1. rhombohedral Lu2OsCl2 (space group No. 166): r2SCAN+rVV10 formation enthalpy -1.34 eV/atom
2. Sc2PtAl3 (space group P63/mmc): r2SCAN formation enthalpy -0.90 eV/atom
3. orthorhombic Sc3ZrAl2Si4 (space group No. 38): r2SCAN formation enthalpy -0.72 eV/atom
4. MnScN2 (space group I41/amd): r2SCAN formation enthalpy -1.29 eV/atom
5. monoclinic Ra2NdBiO6 (space group No. 12): r2SCAN formation enthalpy -2.54 eV/atom
6. BeReN2 (space group P63mc): r2SCAN formation enthalpy -0.37 eV/atom
7. orthorhombic KCu2NbS4 (space group No. 40): r2SCAN+rVV10 formation enthalpy -0.98 eV/atom
8. orthorhombic Hf2Ni2IrPt3 (space group No. 65): r2SCAN formation enthalpy -0.91 eV/atom
9. monoclinic LuOF (space group No. 14): r2SCAN+D4 formation enthalpy -4.19 eV/atom
10. β-SbO2 (space group No. 15): r2SCANh formation enthalpy -1.49 eV/atom; vs observed: Sb2O4 (phase not stated): formation enthalpy -213 kcal/mol, or -1.539 eV/atom (298 K)
11. tetragonal KMgP (space group No. 129): r2SCAN formation enthalpy -0.81 eV/atom
12. Cs2CoMoCl6 (space group P2/c): r2SCAN+U+rVV10 formation enthalpy -1.59 eV/atom